Q: What does r2SCAN on HSE06 geometries give for a platinum-on-aluminum substitution in aluminum nitride (AlN) (charge +2, spin 1/2, about Cs symmetry, nucleus: Al with 4 N at 1.86 to 1.95 Å, 3.23 Å from the atom with the most spin, mean of 2 alike)?
A: The quadrupole coupling constant CQ(²⁷Al) is 6.64 MHz and the spin density integrated over the atom's Voronoi cell is 0.008 electrons.